Task: estimate the a learned potential, at 300 K with vibrations, on a structure that the potential relaxed and DFT didn't result for CaOs6Si4 (P-6m2, #187).
Answer: V(300 K) from an ML potential including phonons 14.86 Å³/atom

Q: What does DFT (r2SCAN) give for silicon ditelluride (Pna21, #33)?
A: The average volume per atom is 34.2 Å³/atom.

Task: estimate the DFT (r2SCAN) result for CsNb2O6 (Fd-3m, #227).
Answer: bulk modulus 104 GPa

Task: estimate the HSE06, on the structure from r2SCAN+U, of the electrons alone, at long wavelengths result for Gd2CuTiO6 (Pmc21).
Answer: Δn 0.113 and optical index n 2.047